DFT results

Compound & Symmetry & Functional & Result \\
\hline
tetragonal CaCo$_{2}$O$_{4}$ & #88 & PBEsol+DMFT at 600 K, paramagnetic & largest instantaneous local moment along one axis by DMFT 2.22 μB; paramagnet's largest lasting local moment along one axis by DMFT 2.03 μB; gap of the paramagnet by DMFT 0.91 eV \\
cubic MnV$_{2}$O$_{4}$ & #227 & PBEsol+DMFT at 600 K, paramagnetic & largest instantaneous local moment along one axis by DMFT 4.82 μB; paramagnet's largest lasting local moment along one axis by DMFT 4.80 μB; paramagnet's gap by DMFT 0.8 eV \\
tetragonal TiTaO$_{4}$ & #109 & r2SCAN+DMFT at 600 K, paramagnetic & largest instantaneous local moment along one axis by DMFT 1.31 μB; paramagnet's largest lasting local moment along one axis by DMFT 0.94 μB; gap of the paramagnet by DMFT 1.4 eV \\
rhombohedral Mg$_{2}$CoCr$_{3}$S$_{8}$ & #166 & r2SCAN+DMFT at 600 K, paramagnetic & largest instantaneous local moment along one axis by DMFT 3.28 μB; paramagnet's largest lasting local moment along one axis by DMFT 3.08 μB \\
monoclinic Na$_{2}$Ni$_{3}$(PO$_{4}$)$_{2}$(OH)$_{2}$ & #12 & r2SCAN+DMFT at 600 K, paramagnetic & largest instantaneous local moment along one axis by DMFT 1.91 μB; paramagnet's largest lasting local moment along one axis by DMFT 1.89 μB; gap of the paramagnet by DMFT 6.5 eV \\
orthorhombic NaFeF$_{3}$ (sodium iron trifluoride) & #63 & PBEsol+DMFT at 600 K, paramagnetic & largest instantaneous local moment along one axis by DMFT 3.93 μB; paramagnet's largest lasting local moment along one axis by DMFT 3.92 μB \\
triclinic Na$_{2}$Cu$_{5}$Si$_{4}$O$_{14}$ & #2 & PBEsol+DMFT at 600 K, paramagnetic & largest instantaneous local moment along one axis by DMFT 0.95 μB; paramagnet's largest lasting local moment along one axis by DMFT 0.88 μB \\
rhombohedral MgMnN$_{2}$ & #166 & PBEsol+DMFT at 600 K, paramagnetic & largest instantaneous local moment along one axis by DMFT 3.19 μB; paramagnet's largest lasting local moment along one axis by DMFT 2.94 μB; paramagnet's gap by DMFT 1.4 eV \\
cubic Mg$_{3}$NiO$_{4}$ & #221 & r2SCAN+DMFT at 600 K, paramagnetic & largest instantaneous local moment along one axis by DMFT 1.90 μB; paramagnet's largest lasting local moment along one axis by DMFT 1.87 μB; gap of the paramagnet by DMFT 5.39 eV \\
monoclinic GdBi$_{3}$Fe$_{4}$O$_{12}$ & #6 & PBEsol+DMFT at 600 K, paramagnetic & largest instantaneous local moment along one axis by DMFT 4.71 μB; paramagnet's largest lasting local moment along one axis by DMFT 4.68 μB; gap of the paramagnet by DMFT 3.12 eV \\
Ruddlesden–Popper Sr$_{3}$V$_{2}$O$_{7}$ & - & r2SCAN+DMFT at 600 K, paramagnetic & largest instantaneous local moment along one axis by DMFT 1.55 μB; gap of the paramagnet by DMFT 0.0 eV \\
monoclinic Li$_{2}$AgF$_{4}$ & #15 & r2SCAN+DMFT at 600 K, paramagnetic & largest instantaneous local moment along one axis by DMFT 0.95 μB; paramagnet's largest lasting local moment along one axis by DMFT 0.89 μB; gap of the paramagnet by DMFT 5.1 eV \\